{"formula": "S_Cu substitutional defect at the (101) symmetric [010]-tilt grain boundary in θ-CuAl2", "case": "one impurity atom per 0.92 nm²", "xc": "RPBE", "remark": "not checked against measurements; a lower structure of the clean boundary exists; the solute relaxes over 1 Å off that site", "segregation energy from a substitutional site in bulk CuAl2 (negative if bound) (most stable site) [eV]": -0.52}